DFT results

In4BiSb3 (space group I4mm), at 2 GPa / r2SCAN-L / volume per atom 28.5 Å^3/atom
calcium tin sulfide (CaSnS2) (space group P4/nmm), Pmn2₁ symmetry before optimization / LDA / volume per atom 22.8 Å^3/atom
LiCsGeF6 (space group P312), under biaxial strain of -3% in the (0001) plane / optB88-vdW / volume per atom 16.1 Å^3/atom
intermetallic La2CoGa (space group R3m) / PBEsol / volume per atom 22.9 Å^3/atom
AlGaIn2P3Sb (space group Cm) / PET-OMAD-S (machine-learned potential) / volume per atom 24.7 Å^3/atom
Zn3Mg3GeO8 (space group C2/m) / LDA / volume per atom 9.9 Å^3/atom
intermetallic TiRh4Zn2Al (space group P4/mmm) / r2SCAN+D3(BJ) / volume per atom 13.3 Å^3/atom
RhAl4 (space group R-3m) / PBEsol / volume per atom 15.3 Å^3/atom
scandium aluminum nitride (ScAlN2) (space group P-4m2), under biaxial strain of -1% in the (001) plane / r2SCAN / volume per atom 12.3 Å^3/atom
ruthenium tetroxide (space group I-42m), under an applied pressure of 1.5 GPa / PET-MAD-S 1.6+D3(BJ) (machine-learned potential) / volume per atom 14.2 Å^3/atom
BaCa2PSb (space group P4mm) / PET-OMAD-S+D3(BJ) (machine-learned potential) / volume per atom 35.3 Å^3/atom
CdSb2 (space group I4122), +1.5% biaxial strain in the (110) plane / SG4 / volume per atom 30.8 Å^3/atom